{"compound": "CuC4N2H4Cl2", "system": "neutral Cl vacancy in a sheet, 26-atom cell", "method": "PBEsol+SOC", "total magnetization of the cell [Bohr magnetons]": 0.997, "maximum spin magnetic moment on a single atom [Bohr magnetons]": 0.314, "largest single-atom μ_orb (magnitude) [Bohr magnetons]": 0.010}
{"compound": "rhombohedral La3YO6", "space_group": "#148", "system": "Ca_La, substitution level 1/12", "method": "r²SCAN+D3(BJ)", "total magnetization of the cell [Bohr magnetons]": 0.992, "maximum spin magnetic moment on a single atom [Bohr magnetons]": 0.102}
{"compound": "triclinic RbSbS2", "space_group": "#2", "system": "Pb_Sb (site 2 of 2), 12.5% Pb doping", "method": "optB88-vdW", "total magnetization of the cell [Bohr magnetons]": 1.001, "maximum spin magnetic moment on a single atom [Bohr magnetons]": 0.151}
{"compound": "Sc2ZnSnN4", "space_group": "Pm", "system": "neutral Sn vacancy, 32-atom cell", "method": "WC", "remark": "doubtful: the moment doesn't fit the electron count, so bands are partly filled on this k-mesh", "total magnetization of the cell [Bohr magnetons]": 2.667, "maximum spin magnetic moment on a single atom [Bohr magnetons]": 0.418}
{"compound": "Cu2O", "space_group": "Pn-3m", "system": "Mo substituting for Cu, 1 in 32", "method": "DFT-PBEsol", "total magnetization of the cell [Bohr magnetons]": 4.926, "maximum spin magnetic moment on a single atom [Bohr magnetons]": 2.089}
{"compound": "WO3", "space_group": "Pm-3m", "system": "Cu substituting for W, 6.25% Cu", "method": "DFT-HSE06", "remark": "doubtful", "total magnetization of the cell [Bohr magnetons]": 5}
{"compound": "stannite copper cadmium tin sulfide", "space_group": "#121", "system": "Ge_S, substitution level 1/16", "method": "DFT-PBEsol", "remark": "doubtful", "total magnetization of the cell [Bohr magnetons]": 0.422, "maximum spin magnetic moment on a single atom [Bohr magnetons]": 0.067}
{"compound": "tetragonal K3FeO2", "space_group": "#92", "system": "S_O, substitution level 1/8", "method": "TASK", "total magnetization of the cell [Bohr magnetons]": 12, "maximum spin magnetic moment on a single atom [Bohr magnetons]": 3.025}
{"compound": "rhombohedral potassium niobate", "space_group": "#160", "system": "Sc_Nb, substitution level 1/7", "method": "DFT-r2SCAN", "remark": "doubtful", "total magnetization of the cell [Bohr magnetons]": 2}
{"compound": "orthorhombic strontium orthostannate", "space_group": "#64", "system": "Cd_Sn, substitution level 1/4", "method": "DFT-PBEsol", "total magnetization of the cell [Bohr magnetons]": 1.995, "maximum spin magnetic moment on a single atom [Bohr magnetons]": 0.283}
{"compound": "1T-HfS2", "space_group": "P-3m1", "system": "Cr substituting for Hf, 1 in 9", "method": "DFT (LDA)", "remark": "doubtful: the moment doesn't fit the electron count, so bands are partly filled on this k-mesh", "total magnetization of the cell [Bohr magnetons]": 2.47, "maximum spin magnetic moment on a single atom [Bohr magnetons]": 2.356}
{"compound": "CsClF6", "space_group": "R-3", "system": "neutral H interstitial, 24-atom cell", "method": "PBEsol+D3", "total magnetization of the cell [Bohr magnetons]": 1, "maximum spin magnetic moment on a single atom [Bohr magnetons]": 0.420}
{"compound": "Sr2MoAlO6", "space_group": "Fm-3m", "system": "Nb substituting for Mo, 1 in 4", "method": "DFT-HSE06", "total magnetization of the cell [Bohr magnetons]": 3, "maximum spin magnetic moment on a single atom [Bohr magnetons]": 0.792}
{"compound": "monoclinic ordered Mg0.375Cd0.25Zn0.375Se", "space_group": "#6", "system": "Ga_Zn (site 2 of 3), substitution level 1/6", "method": "DFT-r2SCAN", "remark": "doubtful: the moment doesn't fit the electron count, so bands are partly filled on this k-mesh", "total magnetization of the cell [Bohr magnetons]": 0.667, "maximum spin magnetic moment on a single atom [Bohr magnetons]": 0.170}
{"compound": "Ga7Te10", "space_group": "R32", "system": "V substituting for Te (site 4 of 5), 1 in 20", "method": "DFT-r2SCAN", "total magnetization of the cell [Bohr magnetons]": 3, "maximum spin magnetic moment on a single atom [Bohr magnetons]": 2.432}
{"compound": "orthorhombic Cu2HgSiS4", "space_group": "#31", "system": "Mo_Si, substitution level 1/4", "method": "DFT-PBEsol", "total magnetization of the cell [Bohr magnetons]": 1.931, "maximum spin magnetic moment on a single atom [Bohr magnetons]": 1.005}
{"compound": "delafossite ScCuO2", "space_group": "#166", "system": "Sr_Sc, substitution level 1/7", "method": "DFT-r2SCAN", "total magnetization of the cell [Bohr magnetons]": 1, "maximum spin magnetic moment on a single atom [Bohr magnetons]": 0.136}
{"compound": "tetragonal Zr3GeO8", "space_group": "#121", "system": "Mg_Zr (8-fold site), substitution level 1/6", "method": "DFT-r2SCAN", "total magnetization of the cell [Bohr magnetons]": 2, "maximum spin magnetic moment on a single atom [Bohr magnetons]": 0.189}
{"compound": "tetragonal AgCuHgSiSe4", "space_group": "#82", "system": "In_Hg, substitution level 1/4", "method": "DFT-PBEsol", "remark": "doubtful", "total magnetization of the cell [Bohr magnetons]": 0.090, "maximum spin magnetic moment on a single atom [Bohr magnetons]": 0.017}
{"compound": "NaRhSe2", "space_group": "R3m", "system": "Cl substituting for Se (site 1 of 2), 25% Cl", "method": "DFT-PBEsol", "remark": "doubtful", "total magnetization of the cell [Bohr magnetons]": 0.225, "maximum spin magnetic moment on a single atom [Bohr magnetons]": 0.146}
{"compound": "chalcopyrite magnesium germanium arsenide", "system": "Co_Mg, substitution level 1/8", "method": "TASK", "total magnetization of the cell [Bohr magnetons]": 3, "maximum spin magnetic moment on a single atom [Bohr magnetons]": 2.381}
{"compound": "akimotoite (magnesium metasilicate)", "system": "Br_O, 4.17% Br doping", "method": "WC", "total magnetization of the cell [Bohr magnetons]": 1, "maximum spin magnetic moment on a single atom [Bohr magnetons]": 0.448}
{"compound": "tetragonal ZnAl2GeN4", "space_group": "#121", "system": "B_Ge, substitution level 1/5", "method": "DFT-r2SCAN", "total magnetization of the cell [Bohr magnetons]": 1, "maximum spin magnetic moment on a single atom [Bohr magnetons]": 0.117}
{"compound": "monoclinic SrGa4O7", "space_group": "#15", "system": "P_O (site 1 of 4), substitution level 1/14", "method": "DFT-PBEsol", "remark": "doubtful", "total magnetization of the cell [Bohr magnetons]": 0.499, "maximum spin magnetic moment on a single atom [Bohr magnetons]": 0.150}